First-principles data

ordered Ca0.5Ba0.5ZrO3 (space group Amm2) by SevenNet-l3i5 (machine-learned potential) → volume 14.9 Å³ per atom
InGa4AlAs6 (space group P3m1) by PET-OMat-S (machine-learned potential) → elastic constant C44 28.93 GPa